First-principles data

Crystal  Symmetry  System  Theory  Remark  Result  measured
monoclinic BiVS4  P2/m  -  PBE+D3(BJ)  -  a 5.264 Å; lattice constant b 3.507 Å; lattice constant c 6.578 Å; theoretical density 5.318 g/cm³; mean nearest-neighbour distance 2.418 Å; conventional-cell β 93.50 degrees  -
skippenite (Bi2Se2Te)  -  -  PBE+D3(BJ)  -  a 4.228 Å; lattice constant c 28.88 Å; theoretical density 7.838 g/cm³; mean nearest-neighbour distance 2.946 Å; minimum first-shell coordination distance d_min of Bi 2.877 Å; maximum first-shell bond length around bismuth 3.221 Å  a = 4.183, c = 29.12 Å (skippenite), density = 7.94 g/cm³ (tetradymite structure, from X-ray cell)
orthorhombic MoW2O9  Cmmm  +1.5% uniaxial strain along [001]  r²SCAN  -  a 7.375 Å; lattice constant b 12.76 Å; lattice constant c 3.852 Å; theoretical density 5.567 g/cm³; mean nearest-neighbour distance 1.904 Å; minimum first-shell coordination distance d_min of Mo 1.896 Å  -
trigonal Zn2SSe  P3m1  -  PBE  -  a 3.951 Å; lattice constant c 12.94 Å; theoretical density 4.590 g/cm³; mean nearest-neighbour distance 2.399 Å  -
trigonal TaGeSi  P3212  -  PBEsol  -  a 4.853 Å; lattice constant c 6.644 Å; theoretical density 10.35 g/cm³; mean nearest-neighbour distance 2.608 Å  -
tetragonal niobium nitride (NbN)  I41md  -  LDA  -  a 2.871 Å; lattice constant c 10.19 Å; theoretical density 8.451 g/cm³; mean nearest-neighbour distance 2.195 Å; minimum distance from Nb to any other atom 2.195 Å  NbN (hexagonal): density = 8.43 g/cm³
hexagonal Ba2EuGa2Al3  P63/mmc  -  PBE+U  -  a 5.872 Å; lattice constant c 14.81 Å  -
α-MnS  Fm-3m  at 3 GPa  PBE  not the ground state  a 5.012 Å; theoretical density 4.589 g/cm³; mean nearest-neighbour distance 2.506 Å; minimum first-shell coordination distance d_min of Mn 2.506 Å; maximum first-shell bond length around manganese 2.506 Å; volumetric change -4.441 %  MnS (NaCl type (B1), Fm-3m) at ambient pressure: a = 5.192 Å (130 K); MnS (alabandite, Fm-3m) at ambient pressure: density = 4.053 g/cm³ (calculated from cell, X-ray cell)
rhombohedral W5Mo3  R32  -  PBEsol  -  a 7.102 Å; lattice constant c 8.695 Å; theoretical density 15.83 g/cm³; mean nearest-neighbour distance 2.584 Å  -
tetragonal Zr2NbN3  I4/mmm  +1% uniaxial strain along [001]  PBE  -  a 3.199 Å; lattice constant c 13.80 Å; theoretical density 7.463 g/cm³; mean nearest-neighbour distance 2.240 Å; minimum first-shell coordination distance d_min of Nb 2.262 Å; maximum first-shell bond length around niobium 2.320 Å  -
MgCd2ZnS4  P3m1  -  PBEsol  -  a 4.005 Å; lattice constant c 26.26 Å; theoretical density 4.030 g/cm³; mean nearest-neighbour distance 2.428 Å; minimum first-shell coordination distance d_min of Cd 2.494 Å; maximum first-shell bond length around cadmium 2.525 Å  -
δ3-molybdenum mononitride  -  -  PBE  -  a 5.747 Å; lattice constant c 5.654 Å; theoretical density 9.033 g/cm³; mean nearest-neighbour distance 2.146 Å; minimum first-shell coordination distance d_min of N 2.131 Å; maximum first-shell bond length around nitrogen 2.226 Å  a = 5.725, c = 5.608 Å (hexagonal, N superlattice); MoN (hexagonal): density = 9.18 g/cm³ (theoretical density)
trigonal PbVNAs  P3m1  -  rev-vdW-DF2  -  a 3.249 Å; lattice constant c 8.206 Å; theoretical density 7.683 g/cm³; mean nearest-neighbour distance 2.238 Å  -
tetragonal Tm2Hf2V4Si7  I4/mmm  -  PBE  -  a 13.48 Å; lattice constant c 5.352 Å  -
rhombohedral Sn4GeSTe4  R3m  +3% biaxial strain in the (11-20) plane  PBE  -  a 4.463 Å; lattice constant c 56.85 Å; theoretical density 5.673 g/cm³; mean nearest-neighbour distance 2.972 Å; minimum first-shell coordination distance d_min of S 2.813 Å; maximum first-shell bond length around sulfur 3.438 Å  -
rhombohedral SnSi6C7  R3m  -0.75% uniaxial strain along [0001]  PBEsol  -  a 3.151 Å; lattice constant c 53.88 Å; theoretical density 3.991 g/cm³; mean nearest-neighbour distance 1.887 Å; minimum first-shell coordination distance d_min of Si 1.833 Å; maximum first-shell bond length around silicon 1.920 Å  -
orthorhombic VTaO4  Cmmm  +1% biaxial strain in the (100) plane  PBE  -  a 6.592 Å; lattice constant b 6.809 Å; lattice constant c 3.066 Å; theoretical density 7.139 g/cm³; mean nearest-neighbour distance 2.006 Å; minimum first-shell coordination distance d_min of V 2.011 Å  -
orthorhombic TaTi3Si4  Pmmm  -1.5% uniaxial strain along [100]  PBEsol  -  a 3.501 Å; lattice constant b 4.323 Å; lattice constant c 7.618 Å; theoretical density 6.292 g/cm³; mean nearest-neighbour distance 2.579 Å; minimum first-shell coordination distance d_min of Si 2.559 Å  -
Zr2Rh2BiSb  R3m  +1% uniaxial strain along [0001]  PBE  -  a 4.497 Å; lattice constant c 22.38 Å; theoretical density 9.141 g/cm³; mean nearest-neighbour distance 2.741 Å; minimum first-shell coordination distance d_min of Bi 2.786 Å; maximum first-shell bond length around bismuth 2.824 Å  -
rhombohedral Nd2Li3Ag  R-3m  +3% uniaxial strain along [0001]  PBEsol  -  a 5.513 Å; lattice constant c 15.33 Å; theoretical density 5.152 g/cm³; mean nearest-neighbour distance 2.955 Å; minimum first-shell coordination distance d_min of Ag 3.010 Å; maximum first-shell bond length around silver 3.225 Å  -
hexagonal MgZn  P63/mmc  -1% biaxial strain in the (0001) plane  PBEsol  -  a 5.172 Å; lattice constant c 8.960 Å; theoretical density 4.304 g/cm³; mean nearest-neighbour distance 2.727 Å; minimum first-shell coordination distance d_min of Mg 2.714 Å; maximum first-shell bond length around magnesium 3.241 Å  -
tetragonal magnesium titanate (MgTiO3)  I4/mcm  -  PBE  -  a 5.313 Å; lattice constant c 7.534 Å; theoretical density 3.753 g/cm³; mean nearest-neighbour distance 1.998 Å  MgTiO3 (R-3): density = 3.85 g/cm³
ScInN2  C2/m  -0.8% uniaxial strain along [001]  PBE  -  a 16.94 Å; lattice constant b 3.273 Å; lattice constant c 5.610 Å; theoretical density 6.353 g/cm³; mean nearest-neighbour distance 2.283 Å; minimum first-shell coordination distance d_min of Sc 2.249 Å  -
Ruddlesden-Popper strontium orthostannate  I4/mmm  -  PBEsol  -  a 4.054 Å; lattice constant c 12.55 Å; theoretical density 5.762 g/cm³; mean nearest-neighbour distance 2.138 Å; minimum first-shell coordination distance d_min of Sn 2.027 Å; maximum first-shell bond length around tin 2.059 Å  a = 4.037, c = 12.53 Å (K2MgF4 type)